Simulation summary

Sc3Co2Ag (P4/mmm, no. 123) by DFT-r2SCAN -> DOS(EF) 0.41 per eV per atom
Sr2Si (P6_3/mmc, no. 194) by DFT-r2SCAN -> volume-specific absorption cross-section σ_abs/V of a small sphere in H₂O (400–700 nm) 18 μm²/μm³, volume-specific absorption cross-section σ_abs/V of a small sphere in H₂O (700–1350 nm) 3.1 μm²/μm³
EuY2F8 (Cm) by r2SCAN+U -> average spin moment per Eu atom including induced moments 6.99 Bohr magnetons
Sr3Au2In7 (R-3m) by DFT-r2SCAN -> ΔHf -0.51 eV atom⁻¹